Computed values

According to DFT-PBEsol, Y on Si's site in 3C-SiC (space group F-43m) (charge -1) (remark: from a small supercell, whose images affect the defect strongly) has an on-site force constant of Y (in any direction) of 21.4 eV/Å².

According to DFT-PBEsol, Y_C in diamond (carbon) (neutral, 1 unpaired electron) (remark: from a small supercell, whose images affect the defect strongly; rough, as an atom is too loosely held to be harmonic; rough, as its distortion may be an artifact of one k-point) has an on-site force constant of Y (softest direction) of 19.1 eV/Å², an on-site force constant of Y (intermediate direction) of 36.9 eV/Å² and an on-site force constant of Y (stiffest direction) of 49.7 eV/Å².